First-principles data

r²SCAN predicts that InNb₃O₆ (space group Cmcm) has a maximum local moment m_max of 0.23 μB, a magnetization of 0.00 T, a spin polarization ratio at the Fermi energy (absolute value) of 0.00 % and a magnetic energy difference ΔE = E_other − EFM (lowest-energy other order) of -10 meV per magnetic atom.

r²SCAN predicts that Hf₃O₅ (space group P6₃/mmc) has a maximum local moment m_max of 0.11 μB, a magnetization of 0.00 T and a spin polarization ratio at the Fermi energy (absolute value) of 0.00 %.

r²SCAN predicts that Ni4Pd5Cu (space group P4/mmm) (remark: the magnetic order is undecided) has a maximum local moment m_max of 0.93 μB, a magnetization of 0.37 T, a spin polarization ratio at the Fermi energy (absolute value) of 48 % and a magnetic energy difference ΔE = E_other − EFM (lowest-energy other order) of 1 meV per magnetic atom.

r²SCAN+U gives Cr₂NbO₆ (space group Fdd2) a maximum local moment m_max of 2.21 μB, a magnetization of 0.62 T and a magnetic energy difference ΔE = E_other − EFM (lowest-energy other order) of 9 meV per magnetic atom.

r²SCAN gives La2FeTiPN3 (space group P4/nmm) a maximum local moment m_max of 2.61 μB, a magnetization of 0.00 T and a magnetic energy difference ΔE = E_other − EFM (lowest-energy other order) of -313 meV per magnetic atom.

r²SCAN predicts that Sr₇Ta₄V₂O₂₁ (space group P1) has a maximum local moment m_max of 1.39 μB and a magnetic energy difference ΔE = E_other − EFM (lowest-energy other order) of -25 meV per magnetic atom.

r²SCAN gives LiNbFe₂P₂ (space group P2₁/m) a maximum local moment m_max of 2.33 μB, a magnetization of 0.05 T, a spin polarization ratio at the Fermi energy (absolute value) of 18 % and a magnetic energy difference ΔE = E_other − EFM (lowest-energy other order) of -70 meV per magnetic atom.

r²SCAN+rVV10 predicts that TaCo₂As₃ (space group Pmn2₁) (remark: the magnetic order is undecided) has a maximum local moment m_max of 0.41 μB, a magnetization of 0.05 T, a spin polarization ratio at the Fermi energy (absolute value) of 25 % and a magnetic energy difference ΔE = E_other − EFM (lowest-energy other order) of 0.0 meV per magnetic atom.

r²SCAN gives VFeRuSi (space group F-43m) a maximum local moment m_max of 1.91 μB, a magnetization of 0.00 T, a spin polarization ratio at the Fermi energy (absolute value) of 0.00 % and a magnetic energy difference ΔE = E_other − EFM (lowest-energy other order) of -76 meV per magnetic atom.

r²SCAN+U+rVV10 predicts that Mg₂MnSnO₆ (space group P-1) (remark: the magnetic order is undecided) has a maximum local moment m_max of 2.64 μB, a magnetization of 0.00 T and a magnetic energy difference ΔE = E_other − EFM (lowest-energy other order) of 0.0 meV per magnetic atom.

r²SCAN+rVV10 predicts that MgMn₃Te₄ (space group P4/nmm) has a maximum local moment m_max of 4.15 μB, a magnetization of 0.00 T and a magnetic energy difference ΔE = E_other − EFM (lowest-energy other order) of -389 meV per magnetic atom.

r²SCAN+U predicts that YFeSc₂O₆ (space group Pna2₁) has a maximum local moment m_max of 3.73 μB, a magnetization of 0.00 T and a magnetic energy difference ΔE = E_other − EFM (lowest-energy other order) of -138 meV per magnetic atom.